First-principles data

tetragonal CoAgCaAs₂ [I4̄m2] ((001)-plane biaxial strain: -1%) was studied in PBE, where its total magnetic moment per atom equals 0.00 μ_B/atom.